DFT results

θ-CuAl₂ (101)[010] symmetric tilt grain boundary with Mn replacing Cu, 1.08 solute atoms per nm²; PBEsol + Landauer transport (remark: the same calculation in r2SCAN missed its lab check on pure metals' clean boundaries; a lower structure of the clean boundary exists; the solute hardly binds there; the solute's site lies off the boundary plane; what a magnetic solute adds depends strongly on the functional; the functionals differ on the solute's moment; may not be converged); additional specific resistance due to the solute 0.119 fΩ m²; RA 0.757 fΩ m²; mean electron reflection probability 43.4 %; ballistic Landauer conductance per unit area 0.5730 ×10¹⁵ S/m²
CoSi (P2₁3), free-standing [110] NW (diameter 1 nm), 46 atoms per repeat, as Co23Si23, 300 K, current along the wire; RPBE on rescaled r2SCAN geometries (remark: not checked against measurements; a lower magnetic state may have been missed); G_ball (ΔEF = -0.2 eV) 1.74 G₀; G_ball (ΔEF = -0.1 eV) 1.45 G₀; G_ball (ΔEF = +0.1 eV) 2.48 G₀; G_ball (ΔEF = +0.2 eV) 2.16 G₀
Hf2CuGe4 (Cmcm), r2SCAN structure, axes c < a < b; r2SCAN with spin–orbit coupling + Boltzmann transport with a constant mean free path (remark: not checked against measurements); transverse ordinary magnetoresistance Δρ/ρ0 (three-axis mean, B × mean free path = 100 T·nm) 3.3 %; transverse ordinary magnetoresistance Δρ/ρ0 (three-axis mean, B × mean free path = 1000 T·nm) 82 %; orbital Δρ/ρ (B ∥ I, three-axis average, Bℓ = 100 T nm) 1.6 %; orbital Δρ/ρ (B ∥ I, three-axis average, Bℓ = 1000 T nm) 22 %
gas-phase reaction InEt → In + Et; CCSD(T)//PBE0-D3(BJ) (remark: not checked against measurements; spin-orbit coupling is treated only roughly); bond dissociation enthalpy (BDE) at 298 K 189.8 kJ/mol
electron-impact polar dissociation of AsO gas to O⁻ + As⁺; PBE0-D3(BJ)//ωB97X-D3(BJ) (remark: not checked against measurements; an atom's spin-orbit lowering may be too small); 0 K thermochemical limit for the reaction 13.18 eV
freestanding (111)-oriented film of R3-phase HfO₂ (8 cation layers thick), indexed on a 5.1 × 5.1 × 5.1 Å cell, bare, faces named by its polarization as cut; LDA on r2SCAN+rVV10 geometries (remark: not checked against measurements; the film left that phase as it relaxed, and what it became depends on the search); slab energy in excess of the bulk crystal divided by the total area of both surfaces 0.995 J m-2; energy difference E − Em (m: bulk monoclinic P21/c phase) 353.9 meV per cation; E_vac at the face with positive polarisation charge referenced to E_vac at the face with negative polarisation charge -3.33 eV
beta-Si₃N₄, Mg substitutional on Si; G₀W₀@r2SCAN + r2SCAN relaxation energies (remark: the host's gap may be too narrow; not converged with the cell's size; not checked against measurements); E(−1/−2) - E_VBM 1.59 eV
pair of neutral Ne and Xe atoms in vacuum, lowest electronic state found, relative to the separate atoms; scalar-relativistic CCSD(T) (remark: the same calculation in r2SCAN missed its lab check on noble gases' repulsion below 80 eV); two-body interaction energy at 2 Å separation 3.385 eV; two-body interaction energy at 2.2 Å separation 1.730 eV; two-body interaction energy at 2.4 Å separation 0.859 eV; two-body interaction energy at 2.6 Å separation 0.413 eV; two-body interaction energy at 2.8 Å separation 0.190 eV; two-body interaction energy at 3 Å separation 0.082 eV
CHCHC* → CHC* + CH* on Rh(111) precovered with 7.9 O atoms/nm², 1.01 nm² cell; optB88-vdW//rev-vdW-DF2 (remark: not checked against measurements; the layer rearranges into a higher form than its reference, and a lower one may exist; the search may have missed a lower arrangement of the layer); reaction energy with each species adsorbed separately 0.49 eV
uncovered (111) face of CoSi₂ with a terminal silicon–cobalt–silicon trilayer, surface Si atom (bonded to 3 Co and 3 Si, and to Cl of the adsorbate; level with the adsorbate-free surface's top heavy atom; one of 2 alike) beside intact adsorbed AlCl3, coverage 0.91 per nm²; r2SCAN on r2SCAN+rVV10 geometries; ground-state Bader charge of Si 0.77 e; final-state Bader charge of Si, including the core-hole charge -0.16 e
reaction of [Ir(NH₃)₃(H₂O)₃]³⁺ with NH₃ in water to yield [Ir(NH₃)₄(H₂O)₂]³⁺ and H₂O; LC-ωPBE-D3(BJ)/SMD//B3LYP-D4 with no outer waters (remark: the same calculation in ωB97M-V/SMD missed its lab check; the method's mean absolute error on like measurements is 8.8 log units); common logarithm of the equilibrium binding constant at 25 °C 12.8
cubic AlAs, P substitutional on Al, neutral, 1e20 defects/cm³; r2SCAN + T-matrix and Boltzmann transport (remark: this method missed its lab check); lattice thermal conductivity suppression (1 − κL/κL,0) at room temperature 74 %; increase in thermal resistivity at room temperature 28 m K/kW